Computed values

- calcium tin sulfide Ca3SnS4 (P4/mmm): PET-OMat-S (machine-learned potential) shear modulus (Hill average) 35.17 GPa, Young's modulus (Hill average) 86.88 GPa, Poisson's ratio (Hill average) 0.235, longitudinal speed of sound in a polycrystal 5.639 km/s, transverse speed of sound in a polycrystal 3.319 km/s, elastic Debye temperature 380.4 K
- yttrium lutetium aluminum oxide YLu5Al2O2 (I4/mmm): DFT (PBEsol) calculated band gap 0.00 eV
- BaZnGe3 (I4mm): HSE06 hybrid DFT (remark: without LO-TO splitting) highest zone-center phonon 201 cm⁻¹
- TiAl (Pnma): PET-OMAD-S (machine-learned potential) volume 15.9 Å³ per atom
- Cs2HOCl (P21/m): DFT (PBEsol) calculated band gap 3.61 eV
- Sc2HfRu2 (P-3m1): MACE-MPA-0 (machine-learned potential) formation energy -0.43 eV per atom
- intermetallic RuRhGa2 (Fm-3m): vdW-DF-C09 density of states within about 0.2 eV of the Fermi level 0.294 states/eV per atom
- rubidium barium thallium iodide RbBa2TlI6 (R3): PBEsol+D3 (remark: doubtful) hole mass (harmonic mean over directions) 2.728 m_e
- anti-NiAs-type niobium(III) nitride, ε_[1-100] = -1.5%, uniaxial: CHGNet 0.3.0 (machine-learned potential) energy relative to the unstrained cell 0.818 meV/atom, uniaxial stress, positive in tension -1.326 GPa
- intermetallic ScZrZn6 (P-6m2): DFT (PBEsol) formation energy -0.31 eV per atom
- CrFeCoSn (F-43m): r2SCAN meta-GGA (remark: doubtful: the cells may be in different spin or electronic states, so their differences needn't come from the stated change) magnetic moment 0.61 μB per atom
- intermetallic MoIr2Ga (P4/mmm): DFT (PBEsol) elastic constant C13 220.2 GPa, elastic constant C33 364.1 GPa, elastic constant C44 141.9 GPa, Drude plasma energy (mean over directions) 6.082 eV, Drude plasma energy (in the basal plane) 6.002 eV, Drude plasma energy (along c) 6.238 eV
- scandium gallium nitride Sc2GaN3 (P2/m): HSE06 hybrid DFT calculated band gap 1.71 eV
- In2Ga2P3As (P3m1): PET-MAD-S 1.6 (machine-learned potential) volume 23.6 Å³ per atom
- Ba4TeSe3 (R-3m): DFT (PBEsol) elastic constant C13 28.51 GPa, elastic constant C33 56.83 GPa, elastic constant C44 30.32 GPa, Poisson's ratio (Hill average) 0.263, longitudinal speed of sound in a polycrystal 3.585 km/s, transverse speed of sound in a polycrystal 2.034 km/s
- Li3Ti3Ir3SnSi2 (Imm2): r²SCAN+D3(BJ)-ATM+SOC calculated band gap 1.22 eV
- ordered Cd0.5Hg0.5S (R3m): HISS calculated smallest direct gap 1.460 eV
- titanium carbide Ti3C (Immm): DFT (PBEsol) calculated band gap 0.00 eV
- indium hafnium antimonide InHfSb (P4/nmm): DFT (PBEsol) volume 23.6 Å³ per atom
- Tl3In2Cl2Br3 (Cm), biaxial ε_∥ = -2.4%, (001) plane: DFT-LDA energy relative to the unstrained cell 2.606 meV/atom, mean in-plane stress, positive in tension -0.538 GPa
- ScCu4In (F-43m), +2.4% uniaxial strain along [001], other dimensions held: PET-OMat-S (machine-learned potential) energy relative to the unstrained cell 4.055 meV/atom, uniaxial stress, positive in tension 3.544 GPa
- hafnium niobium vanadium carbide HfNb2VC4 (P4/mmm): PBEsol+DMFT calculated band gap 0.00 eV
- Ruddlesden-Popper dibarium stannate, ε_[001] = +0.5%, uniaxial: rigid-ion Morse (force field) energy relative to the unstrained cell 0.203 meV/atom, uniaxial stress, positive in tension 0.779 GPa
- barium strontium cobalt oxide BaSrCo3O5 (Amm2): DFT (PBEsol) bulk modulus 115 GPa